Within r²SCAN, a Ga atom (neighbours O at 1.80, 1.81 and 1.94 Å; nearest metal Zn at 2.89 Å; 1.78 Å from the defect) with the most spin in its sphere at an O vacancy holding one H (charge 0; as H on metal; the missing O was bonded to 2 Ga and 1 Zn; nearest metals Ga at 1.7 Å, Ga at 1.8 Å, Zn at 2.0 Å, Zn at 3.8 Å and In at 3.8 Å) in amorphous InGaZnO4 (remark: not checked against measurements; a learned potential made the glass; it may ionize in a larger cell; this method's Ga and In couplings were 30 to 70% too small in two measured radicals; the isotropic part lacks core polarization; this form is never the stable one in HSE06) is found to have an isotropic average Tr(A)/3 of the ⁶⁹Ga hyperfine tensor of 2157 MHz, a smallest-magnitude principal component of the ⁶⁹Ga HFC tensor of 2083 MHz, a ⁶⁹Ga hyperfine tensor eigenvalue of second-largest magnitude of 2086 MHz and a largest-magnitude principal value of the ⁶⁹Ga hyperfine tensor of 2302 MHz.
Within LAK on r2SCAN geometries, a Ga atom (neighbours O at 1.89, 1.90, 1.91, 1.92 and 1.99 Å; nearest metal Ga at 2.76 Å; 4.85 Å from the defect) at an O vacancy holding one H (charge 0; as H on metal; the missing O was bonded to 3 Ga; nearest metals Ga at 2.0 Å, Ga at 2.1 Å, Ga at 2.1 Å, Ga at 3.0 Å and Ga at 3.2 Å) in amorphous Ga2O3 (remark: not checked against measurements; a learned potential made the glass; the isotropic part lacks core polarization; this form is never the stable one in HSE06) is found to have an isotropic average Tr(A)/3 of the ⁶⁹Ga hyperfine tensor of 27.9 MHz, a smallest-magnitude principal component of the ⁶⁹Ga HFC tensor of 22.1 MHz, a ⁶⁹Ga hyperfine tensor eigenvalue of second-largest magnitude of 22.4 MHz and a largest-magnitude principal value of the ⁶⁹Ga hyperfine tensor of 39.2 MHz.